crystal  symmetry  case  functional  calculated maximum bandgap in the neighbourhood of the Fermi energy [eV]  calculated energy gap between occupied and unoccupied states [eV]
Mg3CdS2Se2  Cmm2  -  LDA  1.947  1.947
InGa7AsP7  Pm  middle pair  SCAN0  2.767  2.767